## IrSi (Pnma), Si vacancy
DFT (PBEsol) results
remark: the same calculation in r2SCAN missed its lab check on diffusion in compounds; the perfect crystal would probably distort at 0 K; the crystal distorts easily, so it may depend on the cell
E_m along b: 1.15 eV

## Si adatom on the Si-terminated (10-11) surface of C40 TaSi2, top atoms rearranged into the most stable geometry found in the bulk-terminated surface cell
RPBE results
remark: the same calculation in r2SCAN missed its lab check on pure metals' adatoms
diffusion barrier E_m along [010]: 0.49 eV
Arrhenius activation energy for diffusion (formation + migration) in direction [010], stoichiometric material at 300 °C: 0.67 eV
E_m (⊥ [010]): 0.58 eV
diffusion activation energy normal to [010], including the defect formation energy, for the stoichiometric crystal at 300 °C: 0.76 eV

## c-In2O3, N diffusing interstitially, path: the lowest for long-range travel, charge +3
HSE06 hybrid DFT results
remark: not checked against measurements
activation energy for migration: 0.99 eV

## HfN (Fm-3m), Mn migration by the interstitial mechanism
optB86b-vdW on r2SCAN geometries results
remark: not checked against measurements
barrier to long-range 3D migration: 0.72 eV
solution energy at the highest saddle point, relative to bulk Mn: 7.96 eV